Simulation summary

Within transition-state theory on HSE06-D3(BJ)//r²SCAN+rVV10, the reaction HfCp(OMe)3 → HfC8H14O3(H)* (in which the surface's O-H bond parts, with what it took from the surface in brackets; HfCp(OMe)3 = (cyclopentadienyl)trimethoxohafnium) on amorphous Ta2O5 with 4.7 OH per nm² (1.27 nm² cell, gas at 10 Pa) (remark: r2SCAN+rVV10 missed its lab check on sticking probabilities; from a constrained structure, not a true saddle; includes a rearrangement of the surface; one patch of a glass that a learned potential made; the product can fall back, so it assumes a further step that takes 1 s; the slab has a lower form; with estimated vibrations) is found to have a log10 of the site-normalised net rate (s⁻¹) at 150 °C, parallel reactions not considered of 3.1, a log10 of the site-normalised net rate (s⁻¹) at 250 °C, parallel reactions not considered of 2.6, a log10 of the site-normalised net rate (s⁻¹) at 350 °C, parallel reactions not considered of -0.2 and a log10 of the site-normalised net rate (s⁻¹) at 450 °C, parallel reactions not considered of -2.9.

The reaction [C4H7O]* + Mo(cht)(CO)3 → [C4H7O]Mo(cht)(CO)2* + CO (Mo(cht)(CO)3 = tricarbonyl(cycloheptatriene)molybdenum) at a full inhibitor layer of butanal (bound by butanal → C4H7O* + ½ H2; 5.9 per nm²), less one molecule per cell, on bare Mo(110) slab (in-plane cell area 1.54 nm², pressure of the gas 10 Pa) was studied in transition-state theory on r²SCAN+rVV10 (remark: not checked against measurements; a spectator ligand has slipped on or left its metal; an unconfirmed saddle; with estimated vibrations), where its log10 of the site-normalised net rate (s⁻¹) at 150 °C, parallel reactions not considered equals -26.8, its log10 of the site-normalised net rate (s⁻¹) at 250 °C, parallel reactions not considered equals -22.5 and its log10 of the site-normalised net rate (s⁻¹) at 350 °C, parallel reactions not considered equals -19.6.

The reaction [C7H5O2]* + MoO2Cl2 → Cl* + [C7H5O2]MoO2Cl at a full inhibitor layer of benzoic acid (bound by PhCOOH + NH2* → C7H5O2* + NH3; 4.3 per nm²) on amorphous Si3N4 with 4.3 NH2 and 4.3 NH per nm² (1.16 nm² cell, gas at 10 Pa) was studied in transition-state theory on HSE06-D3(BJ)//r²SCAN+rVV10 (remark: not checked against measurements; a higher saddle may lie on the way; its edge-sharing tetrahedra may be unusually reactive; one patch of a glass that a learned potential made; the slab has a lower form; with estimated vibrations), where its log10 of the site-normalised net rate (s⁻¹) at 250 °C, parallel reactions not considered equals -23.6, its log10 of the site-normalised net rate (s⁻¹) at 400 °C, parallel reactions not considered equals -18.4 and its log10 of the site-normalised net rate (s⁻¹) at 550 °C, parallel reactions not considered equals -15.0.

Within transition-state theory on rev-vdW-DF2//r²SCAN+rVV10, the reaction AlMe2(OiPr) → AlMe(OiPr)* + Me* (AlMe2(OiPr) = isopropoxodimethylaluminium) at a full inhibitor layer of bis(dimethylamino)dimethylsilane (bound by SiMe2(NMe2)2 → SiC4H12N* + C2H6N*; 1.3 per nm²) on bare W(110) slab (in-plane cell area 1.48 nm², pressure of the gas 10 Pa) (remark: not checked against measurements; from a constrained structure, not a true saddle; other bonds change too; the inhibitors move aside, over an unknown barrier; the top may be a constrained point on the way into the layer; with estimated vibrations) is found to have a log10 of the site-normalised net rate (s⁻¹) at 150 °C, parallel reactions not considered of -16.1, a log10 of the site-normalised net rate (s⁻¹) at 250 °C, parallel reactions not considered of -13.5 and a log10 of the site-normalised net rate (s⁻¹) at 350 °C, parallel reactions not considered of -11.7.

Within transition-state theory on rev-vdW-DF2//r²SCAN+rVV10, the reaction [CH3O3S]* + Hf(NMe2)4 → NMe2* + [CH3O3S]Hf(NMe2)3* (Hf(NMe2)4 = tetrakis(dimethylamido)hafnium) at a full inhibitor layer of methanesulfonic acid (bound by MeSO3H → CH3SO3* + ½ H2; 5.4 per nm²) on bare Cu(111) slab (in-plane cell area 1.48 nm², pressure of the gas 10 Pa) (remark: not checked against measurements; a lower path may exist; a surface atom is drawn up, over an unknown barrier; includes a rearrangement of the surface; no saddle was found; the product can fall back, so it assumes a further step that takes 1 s; the products lie above the transition state; the reference layer relaxed to a lower form; with estimated vibrations) is found to have a log10 of the site-normalised net rate (s⁻¹) at 150 °C, parallel reactions not considered of -10.4, a log10 of the site-normalised net rate (s⁻¹) at 250 °C, parallel reactions not considered of -12.0 and a log10 of the site-normalised net rate (s⁻¹) at 350 °C, parallel reactions not considered of -13.0.

The reaction [C4H10O3P]H* + Hf(NMe2)4 → [C4H10O3P]Hf(NMe2)3* + HNMe2 (Hf(NMe2)4 = tetrakis(dimethylamido)hafnium) at a full inhibitor layer of butylphosphonic acid (bound by BuPO3H2 → PC4H10O3* + ½ H2; 5.7 per nm²) on bare Ru(0001) slab (in-plane cell area 1.57 nm², pressure of the gas 10 Pa) was studied in transition-state theory on r²SCAN+rVV10 (remark: not checked against measurements; a lower path may exist; from a constrained structure, not a true saddle; the final products' energy is unknown; the reference layer relaxed to a lower form; with estimated vibrations), where its log10 of the site-normalised net rate (s⁻¹) at 150 °C, parallel reactions not considered equals -64.2, its log10 of the site-normalised net rate (s⁻¹) at 250 °C, parallel reactions not considered equals -53.2 and its log10 of the site-normalised net rate (s⁻¹) at 350 °C, parallel reactions not considered equals -45.7.

Within transition-state theory on optB88-vdW//r²SCAN+rVV10, the reaction O-H* + MoO2Cl2 → O-MoO2Cl* + HCl at a full inhibitor layer of benzotriazole (bound by benzotriazole + OH* → C6H4N3* + H2O; 2.1 per nm²), less one molecule per cell, on a-SiO$_2$ (4.1 OH/nm²) (in-plane cell area 1.45 nm², pressure of the gas 10 Pa) (remark: not checked against measurements; one patch of a glass that a learned potential made; the reference layer relaxed to a lower form; the slab has a lower form; with estimated vibrations) is found to have a log10 of the site-normalised net rate (s⁻¹) at 250 °C, parallel reactions not considered of -1.8, a log10 of the site-normalised net rate (s⁻¹) at 400 °C, parallel reactions not considered of -1.5 and a log10 of the site-normalised net rate (s⁻¹) at 550 °C, parallel reactions not considered of -1.3.

Within transition-state theory on optB88-vdW//r²SCAN+rVV10, the reaction Ru(tmm)(CO)3 → C7H5O3Ru* + H* (by C-H scission; Ru(tmm)(CO)3 = tricarbonyl(trimethylenemethane)ruthenium) on bare Ir(111) slab (in-plane cell area 1.02 nm², pressure of the gas 10 Pa) (remark: r2SCAN+rVV10 missed its lab check on sticking probabilities; assumes that the H is carried off; the adsorbed molecule has a nearly broken bond; with estimated vibrations) is found to have a log10 of the site-normalised net rate (s⁻¹) at 150 °C, parallel reactions not considered of 3.9, a log10 of the site-normalised net rate (s⁻¹) at 250 °C, parallel reactions not considered of 4.2, a log10 of the site-normalised net rate (s⁻¹) at 350 °C, parallel reactions not considered of 4.1 and a log10 of the site-normalised net rate (s⁻¹) at 450 °C, parallel reactions not considered of 4.1.

Within transition-state theory on optB88-vdW//r²SCAN+rVV10, the reaction [C5H7O2]* + WF6 → F* + [C5H7O2]WF5* at a full inhibitor layer of acetylacetone (enol) (bound by Hacac → C5H7O2* + ½ H2; 3.4 per nm²), less one molecule per cell, on bare TiN(100) slab (in-plane cell area 1.78 nm², pressure of the gas 10 Pa) (remark: not checked against measurements; from a constrained structure, not a true saddle; its electronic state is in doubt; other bonds change too; the adsorbed precursor is ionized, so this holds only at about one per cell; with estimated vibrations) is found to have a log10 of the site-normalised net rate (s⁻¹) at 250 °C, parallel reactions not considered of 3.6, a log10 of the site-normalised net rate (s⁻¹) at 400 °C, parallel reactions not considered of 2.9 and a log10 of the site-normalised net rate (s⁻¹) at 550 °C, parallel reactions not considered of 2.5.

The reaction O-[C3H9Si]* + Hf(NMe2)4 → O-Hf(NMe2)3* + [C3H9Si]NMe2 (Hf(NMe2)4 = tetrakis(dimethylamido)hafnium) at a full inhibitor layer of (dimethylamino)trimethylsilane (bound by SiMe3(NMe2) + H* → SiC3H9* + C2H7N; 2.7 per nm²) on amorphous WO3 with 4.1 OH per nm² (a model of tungsten's native oxide) (1.46 nm² cell, gas at 10 Pa) was studied in transition-state theory on optB88-vdW//r²SCAN+rVV10 (remark: not checked against measurements; a lower path may exist; a surface atom is drawn up, over an unknown barrier; an unconfirmed saddle; one patch of a glass that a learned potential made; with estimated vibrations), where its log10 of the site-normalised net rate (s⁻¹) at 150 °C, parallel reactions not considered equals -25.7, its log10 of the site-normalised net rate (s⁻¹) at 250 °C, parallel reactions not considered equals -21.9 and its log10 of the site-normalised net rate (s⁻¹) at 350 °C, parallel reactions not considered equals -19.3.

The reaction O-H* + MoO2Cl2 → O-MoO2Cl* + HCl at a full inhibitor layer of acetylacetone (enol) (bound by Hacac + OH* → C5H7O2* + H2O; 3.3 per nm²) on a-HfO$_2$ (6.7 OH/nm²) (in-plane cell area 1.19 nm², pressure of the gas 10 Pa) was studied in transition-state theory on r²SCAN+rVV10 (remark: not checked against measurements; from a constrained structure, not a true saddle; one patch of a glass that a learned potential made; with estimated vibrations), where its log10 of the site-normalised net rate (s⁻¹) at 250 °C, parallel reactions not considered equals -2.8, its log10 of the site-normalised net rate (s⁻¹) at 400 °C, parallel reactions not considered equals -2.4 and its log10 of the site-normalised net rate (s⁻¹) at 550 °C, parallel reactions not considered equals -2.1.

The reaction O-H* + SiMe3(NMe2) → O-SiMe3* + HNMe2 (SiMe3(NMe2) = (dimethylamino)trimethylsilane) on wurtzite CoO(0001) with 5.7 bridging OH per nm² (a model of cobalt's native oxide) (1.40 nm² cell, gas at 10 Pa) was studied in transition-state theory on rev-vdW-DF2//r²SCAN+rVV10 (remark: this method missed its lab check on sticking probabilities; a lower path may exist; the saddle may be that of another motion; this method nearly closes the oxide's gap; with estimated vibrations), where its log10 of the site-normalised net rate (s⁻¹) at 150 °C, parallel reactions not considered equals -4.5, its log10 of the site-normalised net rate (s⁻¹) at 250 °C, parallel reactions not considered equals -4.1, its log10 of the site-normalised net rate (s⁻¹) at 350 °C, parallel reactions not considered equals -3.8 and its log10 of the site-normalised net rate (s⁻¹) at 450 °C, parallel reactions not considered equals -3.6.

The reaction Mo(CO)6 → Mo(CO)5* + CO at a full inhibitor layer of butylamine (bound by BuNH2 + OH* → C4H10N* + H2O; 3.6 per nm²), less one molecule per cell, on amorphous Al2O3 with 7.2 OH per nm² (1.11 nm² cell, gas at 10 Pa) was studied in transition-state theory on ωB97M-V//r²SCAN+rVV10 (remark: not checked against measurements; an unconfirmed saddle; one patch of a glass that a learned potential made; the separated products may be too high; the slab has a lower form; with estimated vibrations), where its log10 of the site-normalised net rate (s⁻¹) at 150 °C, parallel reactions not considered equals -5.3, its log10 of the site-normalised net rate (s⁻¹) at 250 °C, parallel reactions not considered equals -4.3 and its log10 of the site-normalised net rate (s⁻¹) at 350 °C, parallel reactions not considered equals -3.6.

Within transition-state theory on ωB97M-V//r²SCAN+rVV10, the reaction [C2H3O2]* + HfCl4 → Cl* + [C2H3O2]HfCl3* at a full inhibitor layer of acetic acid (bound by AcOH + OH* → C2H3O2* + H2O; 4.1 per nm²), less one molecule per cell, on a-TiO$_2$ (4.1 OH/nm²) (in-plane cell area 1.46 nm², pressure of the gas 10 Pa) (remark: not checked against measurements; one patch of a glass that a learned potential made; the product can fall back, so it assumes a further step that takes 1 s; with estimated vibrations) is found to have a log10 of the site-normalised net rate (s⁻¹) at 150 °C, parallel reactions not considered of 1.5, a log10 of the site-normalised net rate (s⁻¹) at 250 °C, parallel reactions not considered of 0.7 and a log10 of the site-normalised net rate (s⁻¹) at 350 °C, parallel reactions not considered of -1.6.

Within transition-state theory on r²SCAN+rVV10, the reaction O-H* + HfCl4 → O-HfCl3* + HCl at a full inhibitor layer of 3-hexyne (bound by hexyne + H* → C6H11*; 2.8 per nm²), less one molecule per cell, on Cu$_2$O(100) with 5.6 bridging OH/nm² (model of native copper oxide) (in-plane cell area 1.43 nm², pressure of the gas 10 Pa) (remark: not checked against measurements; an unconfirmed saddle; other bonds change too; with estimated vibrations) is found to have a log10 of the site-normalised net rate (s⁻¹) at 150 °C, parallel reactions not considered of 4.2, a log10 of the site-normalised net rate (s⁻¹) at 250 °C, parallel reactions not considered of 4.1 and a log10 of the site-normalised net rate (s⁻¹) at 350 °C, parallel reactions not considered of 4.1.

Within transition-state theory on r²SCAN+rVV10, the reaction Hacac → acac* + H* (by O-H scission; Hacac = acetylacetone (enol)) on disordered RuO2 layer on Ru(0001), with 3.8 OH per nm² (a model of ruthenium's native oxide) (1.57 nm² cell, gas at 10 Pa) (remark: this method missed its lab check on sticking probabilities; a lower path may exist; one patch of a glass that a learned potential made; the product can fall back, so it assumes a further step that takes 1 s) is found to have a log10 of the site-normalised net rate (s⁻¹) at 150 °C, parallel reactions not considered of 0.3, a log10 of the site-normalised net rate (s⁻¹) at 250 °C, parallel reactions not considered of -1.7, a log10 of the site-normalised net rate (s⁻¹) at 350 °C, parallel reactions not considered of -3.8 and a log10 of the site-normalised net rate (s⁻¹) at 450 °C, parallel reactions not considered of -5.3.